Q: What does HSE06 give for rhombohedral PrZnPO (remark: 4f levels left out)?
A: The calculated direct band gap is 1.98 eV.

Q: What does r2SCAN give for LiCa2HgF8 in P-1?
A: The local magnetic moment on Hg is 0.32 μB.

Q: What does r2SCAN+U shifted to the HSE06 gap give for Mn2InGaO6 in R3?
A: The index of refraction at 589 nm for light polarized perpendicular to the c-axis is 3.54 and the refractive index nc at 589 nm is 3.94.

Q: What does r2SCAN give for Sr2IrInN in P4/mmm?
A: The bulk modulus K is 68 GPa.

Task: estimate the r2SCAN+rVV10 result for RbMnBi in P4/nmm.
Answer: EFG Vzz (Rb) 0.52 ×10²¹ V/m², asymmetry parameter η of the Rb EFG tensor 0.00, magnitude of CQ(Rb) 1.66 MHz, highest pure quadrupole resonance frequency of rubidium 0.832 MHz, EFG Vzz (Mn) 1.31 ×10²¹ V/m² and asymmetry parameter η of the Mn EFG tensor 0.00

Q: What does r2SCAN give for BaPtV2O8 in C2/m?
A: The average Ba Bader charge is 1.71 e, the average Pt Bader charge is 1.82 e, the average V Bader charge is 2.24 e and the average O Bader charge is -1.00 e.

Q: What does r2SCAN give for ZrTaC2 in R-3m?
A: The product of resistivity and electron mean free path along the least favourable axis is 11.1 ×10⁻¹⁶ Ω m².

Q: What does r2SCAN+rVV10 shifted to the HSE06 gap give for K3Pb2USe6 in C2/m?
A: The refractive index at 589 nm normal to the ab plane is 2.57, the n (E ∥ b, λ = 589 nm) is 3.11 and the refractive index na at 589 nm is 3.16.

Task: estimate the r2SCAN result for LaNiRh2Ga4 in R-3m.
Answer: R at λ = 450 nm 46 %, R at λ = 550 nm 48 %, R at λ = 633 nm 52 % and R at λ = 650 nm 53 %

Task: estimate the r2SCAN result for Ca2Rh3ZnGa4 in P-4m2.
Answer: bulk modulus K 99 GPa

Q: What does r2SCAN give for Y4PdPS2 in P2/m?
A: The product of resistivity and electron mean free path along the least favourable axis is 39.2 ×10⁻¹⁶ Ω m².

Q: What does r2SCAN give for Hf2TiN3 in I4/mmm?
A: The bulk modulus K is 276 GPa.

Q: What does r2SCAN give for ZrFe4Al in F-43m?
A: The EFG Vzz (Zr) is 0.00 ×10²¹ V/m², the EFG Vzz (Fe) is -7.24 ×10²¹ V/m², the asymmetry parameter η of the Fe EFG tensor is 0.00 and the EFG Vzz (Al) is 0.00 ×10²¹ V/m².

Q: What does r2SCAN give for MgAgIn14 in P4/mmm?
A: The mean atomic volume is 25.1 Å3/atom.

Task: estimate the r2SCAN result for Zr2ZnN in R-3m.
Answer: volume-normalised absorption cross-section of a small spherical particle in water over 400–700 nm 18 μm²/μm³ and volume-normalised absorption cross-section of a small spherical particle in water over 700–1350 nm 4.5 μm²/μm³

Q: What does r2SCAN+U give for CuMg2O3 in Immm?
A: The magnitude of CQ(Mg) is 7.08 MHz and the highest pure quadrupole resonance frequency of magnesium is 2.11 MHz.

Task: estimate the r2SCAN+rVV10 result for C10H8Cl2Cu2N2 in P21/c.
Answer: magnitude of CQ(Cu) 33.6 MHz, highest pure quadrupole resonance frequency of copper 17.8 MHz, EFG Vzz (Cl) -5.92 ×10²¹ V/m², asymmetry parameter η of the Cl EFG tensor 0.32, magnitude of CQ(Cl) 11.7 MHz and highest pure quadrupole resonance frequency of chlorine 5.95 MHz

Q: What does r2SCAN+rVV10 give for In4Sn2Bi5 in C2/m?
A: The product of resistivity and electron mean free path along the least favourable axis is 21.3 ×10⁻¹⁶ Ω m².

Task: estimate the r2SCAN result for Sc11Nb3O24 in P1.
Answer: Pugh's ratio B/G 2.24, longitudinal wave velocity 8.08 km s⁻¹, transverse elastic wave velocity vt 4.27 km s⁻¹, average sound velocity 4.78 km s⁻¹, ΘD 632 K and minimum phonon thermal conductivity 1.8 W m-1 K-1

Task: estimate the r2SCAN + SOC result for TlBC4N4 in I41/a.
Answer: hole-band spin splitting 0.00 meV, valence-band spin-splitting coefficient α 0.00 eV Å, conduction-band spin splitting 0.00 meV and spin-splitting strength α in the conduction band 0.00 eV Å

Q: What does r2SCAN+rVV10 give for KNaMnS3 in Cmcm?
A: The mean atomic volume is 24.1 Å3/atom.

Task: estimate the r2SCAN result for Hf4Mo2Ga3C3 in C2/c.
Answer: Hf 5d orbital occupancy per atom 2.9, centre of gravity of the occupied Hf 5d states with respect to the Fermi energy -3.39 eV, Mo 4d orbital occupancy per atom 5.1, centre of gravity of the occupied Mo 4d states with respect to the Fermi energy -3.27 eV, Ga 4s orbital occupancy per atom 1.1 and centre of gravity of the occupied Ga 4s states with respect to the Fermi energy -6.68 eV

Q: What does r2SCAN+rVV10 give for BaCa2LaTe4 in P2/m?
A: The EFG Vzz (Ba) is -1.22 ×10²¹ V/m², the asymmetry parameter η of the Ba EFG tensor is 0.67, the magnitude of CQ(Ba) is 6.95 MHz, the highest pure quadrupole resonance frequency of barium is 3.73 MHz, the EFG Vzz (La) is -1.27 ×10²¹ V/m² and the asymmetry parameter η of the La EFG tensor is 0.28.

Task: estimate the r2SCAN+U result for BaNi2(PO4)2 in R-3.
Answer: EFG Vzz (Ba) 11.8 ×10²¹ V/m², asymmetry parameter η of the Ba EFG tensor 0.00, magnitude of CQ(Ba) 67.2 MHz, highest pure quadrupole resonance frequency of barium 33.6 MHz, EFG Vzz (Ni) 0.22 ×10²¹ V/m² and asymmetry parameter η of the Ni EFG tensor 0.00

Q: What does r2SCAN give for Cu4O(SeO3)3 in P-1?
A: The mean atomic volume is 14.3 Å3/atom.

Task: estimate the r2SCAN result for Chevrel phase TbMo6Se8.
Answer: first-neighbor distance r(Mo–Se) 2.52 Å and first-neighbor distance r(Tb–Se) 2.81 Å

Q: What does r2SCAN give for La2Ni3PdSn4 in P-4m2?
A: The g(EF) is 0.60 per eV per atom.

Q: What does r2SCAN give for HfZnIn in P-6m2?
A: The plasma energy is 3.89 eV, the √⟨v_F²⟩ is 5.96 ×10⁵ m/s, the ρ·λ is 20.7 ×10⁻¹⁶ Ω m², the minimum unscreened plasma frequency is 2.75 eV, the maximum plasma frequency is 5.51 eV and the ρλ product along the best axis is 10.9 ×10⁻¹⁶ Ω m².

Task: estimate the r2SCAN result for Sc2TiCu in P4/mmm.
Answer: Neel temperature 426 K, mean-field transition temperature TMF 616 K, Weiss temperature -356 K and magnon band width 182 meV

Q: What does r2SCAN give for NpHS in P-6m2?
A: The Np 6d orbital occupancy per atom is 2.0, the Np 5f orbital occupancy per atom is 4.2, the occupied Np 5f band center relative to the valence band maximum is -0.51 eV, the H 1s orbital occupancy per atom is 1.0, the occupied H 1s band center relative to the valence band maximum is -3.92 eV and the S 3p orbital occupancy per atom is 4.5.

Task: estimate the r2SCAN+rVV10 result for InAlSe2 in I4/mcm.
Answer: CIE L* 60, redness (a*) -1, CIELAB b* -3 and chroma C* 3

Q: What does r2SCAN+U+rVV10 give for RbMnSn2Br8 in P-1?
A: The mean atomic volume is 32.6 Å3/atom.